DFT results

r2SCAN+rVV10 with PBEsol's Born charges and ε∞ gives TiO2 (anatase, 16 f.u.) with Y on 1 of the Ti sites and 1 Li in interstitial positions (lowest-energy arrangement identified, zero stress, space group P1, ideal anatase setting with a ≤ b, monodomain, clamped (constant-strain) response at 0 K) (remark: this method missed its lab check; the cell is polar, so this may be a frozen ferroelectric's response) a mean static permittivity of 49.1, a static permittivity along a of 56.7, a static permittivity along b of 63.3 and a static permittivity along c of 27.3.

DFT (LDA) gives a (110)-oriented BaTiO3/BaZrO3 perovskite superlattice (2 and 2 cation planes in turn, stress-free, space group Pma2, pseudocubic axes a ≤ b, single domain at 0 K and fixed strain) (remark: the same calculation in r2SCAN+rVV10 missed its lab check; the cell is polar, so this may be a frozen ferroelectric's response) a mean static permittivity of 64.9, a static permittivity normal to the layers of 75.4, a static permittivity along a of 81.5, a static permittivity along b of 81.5 and a static permittivity along c of 31.7.

DFT-PBEsol predicts that monoclinic Hf0.5Zr0.5O2, space group P21/c, with Sc on 12.5% and W on 6.25% of cation sites (σ = 0, single SQS configuration, Hf13Zr13Sc4W2O64) has a mean static permittivity (at fixed strain) of 20.5, a lowest principal static permittivity (at fixed strain) of 16.6, a middle principal static permittivity (at fixed strain) of 21.3 and a highest principal static permittivity (at fixed strain) of 23.6.

DFT (LDA) gives P21/c-phase HfO2 with 3.12% of cation sites Al, 3.12% of cation sites Sc and 1.56% of O sites vacant to compensate charge (σ = 0, single SQS configuration, Hf30AlScO63) a mean static permittivity (at fixed strain) of 17.5, a lowest principal static permittivity (at fixed strain) of 14.7, a middle principal static permittivity (at fixed strain) of 18.4 and a highest principal static permittivity (at fixed strain) of 19.5.

DFT-PBEsol predicts that perovskite BaTiO3:(Bi,K) with 1 Bi and 1 K on the Ba sublattice, 8 formula units (Cm symmetry, lowest in energy of the configurations tested, zero-stress cell, axes a_pc ≤ b_pc ≤ c_pc, single domain at constant strain and 0 K) (remark: the same calculation in r2SCAN+rVV10 missed its lab check; a very soft mode makes the permittivity uncertain along one axis; functionals give different space groups; the cell is polar, so this may be a frozen ferroelectric's response) has a mean static permittivity of 376, a static permittivity along a of 550, a static permittivity along b of 550 and a static permittivity along c of 22.2.

DFT-PBEsol predicts that TiO2 (anatase, 16 f.u.) with Dy on 1 of the Ti sites and 1 H in interstitial positions (most stable ordering found, relaxed to zero stress, space group Pm, a ≤ b in the parent anatase cell, single domain at 0 K, clamped lattice) (remark: the same calculation in r2SCAN+rVV10 missed its lab check; functionals disagree on whether it's polar) has a mean static permittivity of 48.6, a static permittivity along a of 61.0, a static permittivity along b of 56.0 and a static permittivity along c of 28.8.

DFT-r2SCAN predicts that monoclinic (P21/c) HfO2 with Mg on 3.12% of the cation sites and Nb on 6.25% of the cation sites (stress-free, one quasi-random Hf29Nb2MgO64 cell) has a mean static permittivity (at fixed strain) of 18.6, a lowest principal static permittivity (at fixed strain) of 15.2, a middle principal static permittivity (at fixed strain) of 19.4 and a highest principal static permittivity (at fixed strain) of 21.3.

DFT-r2SCAN gives tetragonal (P42/nmc) Hf0.5Zr0.5O2 with Ba on 3.12% of the cation sites and Ta on 6.25% of the cation sites (stress-free, one quasi-random Zr15Hf14Ta2BaO64 cell) (remark: the same calculation in r2SCAN+rVV10 missed its lab check; the tetragonal cell is distorted, and is tetragonal only on average) a mean static permittivity (at fixed strain) of 40.7, a lowest principal static permittivity (at fixed strain) of 19.3, a middle principal static permittivity (at fixed strain) of 44.6 and a highest principal static permittivity (at fixed strain) of 58.2.

DFT-HSE06 predicts that La-doped polar orthorhombic HfO2 (Pca2₁) with La on 12.5% of cation sites, compensating vacancies on 3.12% of O sites, and the dopants filling adjacent cation planes normal to b in turn (Hf28La4O62 cell at its equilibrium lattice parameters) has a mean static permittivity (at fixed strain) of 23.5, a static permittivity along the long axis a (at fixed strain) of 21.3, a static permittivity along b (at fixed strain) of 23.2 and a static permittivity along the polar axis c (at fixed strain) of 26.0.

DFT-r2SCAN predicts that tetragonal (P42/nmc) ZrO2 with Sc on 12.5% of the cation sites and Mo on 6.25% of the cation sites (stress-free, one quasi-random Zr26Sc4Mo2O64 cell) (remark: the same calculation in r2SCAN+rVV10 missed its lab check) has a mean static permittivity (at fixed strain) of 40.7, a lowest principal static permittivity (at fixed strain) of 22.4, a middle principal static permittivity (at fixed strain) of 47.0 and a highest principal static permittivity (at fixed strain) of 52.7.

DFT-PBEsol gives a (001) superlattice of perovskite SrTiO3 and CaTiO3 (1 and 3 cation planes in turn, stress-free, space group Pmc21, pseudocubic axes a ≤ b, single domain at 0 K and fixed strain) (remark: the same calculation in r2SCAN+rVV10 missed its lab check; a very soft mode makes the permittivity uncertain normal to the layers; functionals disagree over twofold along one direction; omits the quantum motion that keeps real SrTiO3 non-polar) a mean static permittivity of 313, a static permittivity normal to the layers of 510, a static permittivity along a of 213, a static permittivity along b of 213 and a static permittivity along c of 510.

DFT (LDA) gives (Mg, Nb) co-doped SrZrO3 perovskite (1 Mg and 2 Nb on Zr sites per 8 f.u.) (lowest-energy arrangement among those sampled, no residual stress, space group P-1, pseudocubic axes a ≤ b ≤ c, single domain, 0 K, constant-strain conditions) (remark: the same calculation in r2SCAN+rVV10 missed its lab check) a mean static permittivity of 40.1, a static permittivity along a of 40.9, a static permittivity along b of 42.1 and a static permittivity along c of 37.2.